Simulation summary

calcium- and germanium-codoped wurtzite GaN, with 4.17% and 4.17% of cation sites occupied, respectively, fully relaxed, single Ga44Ca2Ge2N48 SQS, single domain
functional: r²SCAN
remark: the same calculation in r2SCAN+rVV10 missed its lab check
d33 piezoelectric coefficient: 2.8 pm/V
d31 piezoelectric coefficient: -1.5 pm/V
d15 piezoelectric coefficient: -3.3 pm/V
effective piezoelectric coefficient d33,f of a clamped film along c: 2.06 pm/V

interstitial H near the interface of HfO2/SiO2 on Si(110), 1.8 Å into the amorphous SiO2 from interface 1, the upper (110) face of Si against SiO2, bonded to 1 O at charge +1, bonded to 1 Hf + 1 Si at charge -1
functional: TASK
remark: one site in one model; its depth differs with its charge; the same calculation in HSE06 missed its lab check
(+1/-1) charge transition level above the Si VBM: 0.35 eV

S substituting for C close to the interface of SiO2 with the polar 4H-SiC surfaces, 1.2 Å into the 4H-SiC from interface 1, the Si face, (0001), of 4H-SiC against SiO2, at a site bonded to 4 Si, Fermi level at the VBM of 4H-SiC, against orthorhombic S8 and graphite
functional: r²SCAN
remark: one site in one model; not checked against measurements
formation energy for a defect charge of +2: -0.67 eV
formation energy for a defect charge of +1: 1.41 eV
formation energy for a defect charge of 0: 3.56 eV

a-In–Ga–Zn–O with cation ratio In:Ga:Zn = 4:2:3, O atom (bonded to 2 In and 1 Zn; 2.08 Å from the defect) at interstitial H (charge +1; as a hydroxyl; nearest metals In at 2.6 Å, In at 2.7 Å, In at 2.8 Å, In at 2.9 Å and Ga at 3.1 Å)
functional: r²SCAN
remark: such values missed their lab check; a learned potential made the glass
¹⁷O quadrupolar coupling constant C_Q: 4.42 MHz
quadrupolar asymmetry: 0.46